Calculated properties

Task: estimate the LDA result for wz-Al0.67Sc0.33N with a cation-site In concentration of 16.7% (relaxed lattice parameters and positions (zero stress), one Al24Sc16In8N48 SQS, no configurational averaging).
Answer: longitudinal wave velocity along the c axis at constant electric displacement 7.56 km s⁻¹

Task: estimate the HSE06 result for wurtzite GaN co-doped with Mg (25% of cation sites) and Ti (25% of cation sites) (relaxed lattice parameters and positions (zero stress), one Ga24Mg12Ti12N48 SQS, no configurational averaging) (remark: not checked against measurements).
Answer: longitudinal wave velocity along the c axis at constant electric displacement 7.55 km s⁻¹

Q: What does PBEsol give for wz-AlN with a cation-site In concentration of 8.33% ((0001) film, equibiaxial strain 0%, one SQS realization, cell contents Al44In4N48) (remark: not checked against measurements)?
A: The longitudinal wave velocity along the c axis at constant electric displacement is 9.99 km s⁻¹.

Task: estimate the LDA result for wurtzite GaN with Sc on 8.33% of the cation sites ((0001) film at +2% biaxial strain, one quasi-random Ga44Sc4N48 cell) (remark: not checked against measurements).
Answer: longitudinal wave velocity along the c axis at constant electric displacement 7.53 km s⁻¹

Q: What does r2SCAN give for wurtzite AlN with In on 16.7% of the cation sites ((0001) film at +2% biaxial strain, one quasi-random Al40In8N48 cell) (remark: not checked against measurements)?
A: The longitudinal wave velocity along the c axis at constant electric displacement is 9.20 km s⁻¹.

Task: estimate the LDA result for wurtzite ZnS with Ca on 16.7% of the cation sites (stress-free, one quasi-random Zn40Ca8S48 cell) (remark: not checked against measurements).
Answer: longitudinal wave velocity along the c axis at constant electric displacement 4.79 km s⁻¹

Task: estimate the PBEsol result for wz-GaN with a cation-site Gd concentration of 33.3% ((0001) film, equibiaxial strain +3%, one SQS realization, cell contents Ga32Gd16N48) (remark: not checked against measurements).
Answer: longitudinal wave velocity along the c axis at constant electric displacement 5.69 km s⁻¹

Q: What does LDA give for wurtzite AlN with Gd on 33.3% of the cation sites ((0001) film at -2% biaxial strain, one quasi-random Al32Gd16N48 cell) (remark: not checked against measurements)?
A: The longitudinal wave velocity along the c axis at constant electric displacement is 6.98 km s⁻¹.

Q: What does r2SCAN give for wurtzite Al0.75Sc0.25N with Ga on 16.7% of the cation sites (stress-free, one quasi-random Al28Sc12Ga8N48 cell)?
A: The longitudinal wave velocity along the c axis at constant electric displacement is 8.82 km s⁻¹.

Task: estimate the PBEsol result for wurtzite GaN with Gd on 8.33% of the cation sites ((0001) film at 0% biaxial strain, one quasi-random Ga44Gd4N48 cell) (remark: not checked against measurements).
Answer: longitudinal wave velocity along the c axis at constant electric displacement 7.15 km s⁻¹

Q: What does LDA give for wurtzite AlN with Y on 16.7% of the cation sites ((0001) film at -2% biaxial strain, one quasi-random Al40Y8N48 cell) (remark: not checked against measurements)?
A: The longitudinal wave velocity along the c axis at constant electric displacement is 9.37 km s⁻¹.

Task: estimate the r2SCAN result for germanium-doped wurtzite Zn0.67Mg0.33O (2.08% of the cation sites) with 2.08% compensating cation vacancies (relaxed lattice parameters and positions (zero stress), one Zn30Mg16GeO48 SQS, no configurational averaging) (remark: not checked against measurements).
Answer: longitudinal wave velocity along the c axis at constant electric displacement 6.47 km s⁻¹

Q: What does PBEsol give for wurtzite GaN with Li on 2.08% of the cation sites and Zr on 4.17% of the cation sites (stress-free, one quasi-random Ga45Zr2LiN48 cell) (remark: not checked against measurements)?
A: The longitudinal wave velocity along the c axis at constant electric displacement is 7.63 km s⁻¹.

Task: estimate the PBEsol result for wurtzite GaN co-doped with Zn (4.17% of cation sites) and Zr (4.17% of cation sites) (relaxed lattice parameters and positions (zero stress), one Ga44Zn2Zr2N48 SQS, no configurational averaging) (remark: not checked against measurements).
Answer: longitudinal wave velocity along the c axis at constant electric displacement 7.67 km s⁻¹

Q: What does r2SCAN+rVV10 give for titanium-doped wurtzite Al0.67Sc0.33N (18.8% of the cation sites) with 6.25% compensating cation vacancies (relaxed lattice parameters and positions (zero stress), one Al20Sc16Ti9N48 SQS, no configurational averaging)?
A: The longitudinal wave velocity along the c axis at constant electric displacement is 7.77 km s⁻¹.

Task: estimate the HSE06 result for wz-Ga0.75Sc0.25N with a cation-site La concentration of 16.7% (relaxed lattice parameters and positions (zero stress), one Ga28Sc12La8N48 SQS, no configurational averaging) (remark: not checked against measurements).
Answer: longitudinal wave velocity along the c axis at constant electric displacement 6.45 km s⁻¹